Calculated properties

- rhombohedral Bi2MnO6Sc (space group R3, #146): r²SCAN net magnetic moment μ 0.4 μ_B/atom
- tetragonal HfO9Pb3Ti2 (space group P4mm, #99): SevenNet-l3i5 (machine-learned potential) (remark: doubtful: it relaxed to a cell whose proportions differ from the given one's by over 8%) bulk elastic modulus 57 GPa
- Hf2S8SnTi, atomically thin sheet: GGA-PBEsol a-axis length 3.552 angstrom, lattice constant b 12.34 angstrom, mean distance to the closest neighbouring atom 2.472 angstrom, distance between the outermost atomic planes 3.268 angstrom, d_min(Ti–first shell) 2.405 angstrom, first-shell Ti bond distance (max.) 2.447 angstrom
- tetragonal Hf3O8W (space group P-4m2, #115): SCAN DOS near EF (about ±0.4 eV) 0.304 states/eV per atom
- InGaN2 (space group Cm), +0.8% uniaxial strain along [100]: GGA-PBE reciprocal of the direction-averaged inverse hole effective mass 0.144 m₀, E(ε) − E(0) 0.495 meV atom⁻¹, stress along the uniaxial loading direction (positive for tension) 1.517 GPa
- monoclinic GeSi (space group P2_1/m, #11): GGA-PBEsol a-axis length 5.534 angstrom, lattice constant b 3.923 angstrom, c 7.848 angstrom, mass per unit volume 3.927 g/cc, mean distance to the closest neighbouring atom 2.374 angstrom, β (conventional cell) 90.04 deg
- MnRhNiSn (space group F-43m): GGA-PBEsol net magnetic moment μ 1.0 μ_B/atom; vs measured: MnRhNiSn (L2_1 Heusler, Fm-3m): saturation moment per atom 1.01 μB
- hexagonal C3NbW2 (space group P6_3/mmc, #194): WC (remark: doubtful) DOS near EF (about ±0.4 eV) 0.304 states/eV per atom